PBE0-D3(BJ)//ωB97X-D3(BJ) predicts that the gas-phase protolysis Sn(CH3)4 + CH3C(O)OH → Sn(CH3C(O)O)(CH3)3 + CH4 (remark: the same calculation in ωB97M-V missed its lab check on activation energies) has an enthalpy of activation at 298 K (singlet pathway, from separated reactants) of 93.5 kJ/mol.
rev-vdW-DF2 predicts that TaBr adsorbed on Al-terminated Al3Ta(110) precovered with 6.5 Al per nm² (1.4 nm² cell) (remark: this method missed its lab check on clean surfaces) has a formation energy relative to Ta(s), HBr(g) and H2(g) of -0.80 eV and an adsorption energy difference from the bare surface (positive if weaker) of -0.56 eV.